r2SCAN meta-GGA run on Hf2CuAg3O6 (space group P63, No. 173) finished: formation energy = -1.95 eV per atom
r2SCAN+rVV10 run on Mn2Zn4Sr2As2Te5 (space group I-4m2, No. 119) finished: density = 5.56 g/cm³, energy above competing phases = 71 meV/atom, cohesive energy = 3.22 eV/atom